Calculated properties

Q: What does DFT-PBEsol give for cotunnite-type CaH2 (Pnma) (remark: without LO-TO splitting)?
A: The top zone-centre optical mode is 1141 cm-1.

Q: What does DFT-PBEsol give for Cu2GeTe3 (Imm2) (-2% biaxial strain in the (010) plane)?
A: The DOS within ~0.2 eV of E_F is 0.169 states/eV per atom, the strain energy is 7.096 meV/atom and the half-trace of the in-plane stress tensor (compression negative) is -2.194 GPa.

Q: What does DFT-HSE06 give for Be2Zn3S3Te2 (R3m)?
A: The theoretical band gap is 1.47 eV.

Q: What does SevenNet-l3i5 (machine-learned potential) give for ScMoB2 (Amm2)?
A: The lowest q = 0 optical phonon frequency ν_opt (minus sign if imaginary) is 213.2 cm-1.

Q: What does MACE-MPA-0+D3(BJ) (machine-learned potential) give for BeCd5Te6 (R3)?
A: The bulk modulus B is 41 GPa.

Task: estimate the DFT-PBEsol result for Cs2CuAuI6 (I4/mmm).
Answer: volume 38.2 Å3/atom

Task: estimate the DFT-PBEsol result for RbNaTeCl6 (P312).
Answer: volume 33.1 Å3/atom

Task: estimate the r²SCAN+rVV10 result for Sr3Ga2O6 (I4/mmm).
Answer: conduction-band effective mass 0.38 mₑ

Q: What does r²SCAN+D3(BJ) give for Sc5Au (C2/m)?
A: The DOS within ~0.2 eV of E_F is 1.246 states/eV per atom.

Task: estimate the DFT-r2SCAN result for In3Al2P4Sb (Imm2) (on the lattice of In3Al2As4Sb).
Answer: lowest q = 0 optical phonon frequency ν_opt (minus sign if imaginary) 47.91 cm-1

Task: estimate the DFT-PBEsol result for BiSO3F (P21/m).
Answer: static relative permittivity 19.0

Task: estimate the MACE-MPA-0 (machine-learned potential) result for TiAg (Pmma).
Answer: lowest q = 0 optical phonon frequency ν_opt (minus sign if imaginary) 54.07 cm-1

Task: estimate the DFT-PBEsol result for AuCu5Sn2 (I4/mmm).
Answer: lowest q = 0 optical phonon frequency ν_opt (minus sign if imaginary) 26.79 cm-1, phonon contribution to the basal-plane electrical resistivity at 300 K 8.910 micro-ohm cm, phonon-induced electrical resistivity in the c direction at 300 K 9.660 micro-ohm cm, electron-phonon coupling constant λ 0.419 and electronic MFP λ_e (T = 300 K) 9.983 nm

Task: estimate the DFT-r2SCAN result for Zr5Cd (P4/mmm).
Answer: formation energy from the elements -0.04 eV/atom

Q: What does RPA@r²SCAN give for TiCuAl2 (P4/mmm)?
A: The formation energy from the elements is -0.38 eV/atom.

Q: What does vdW-DF-cx give for Ba2SrPbTeS3 (Pm)?
A: The mixing enthalpy with respect to P2/m Ba2SrPbTe4 and P2/m Ba2SrPbS4 is 28.35 meV/atom.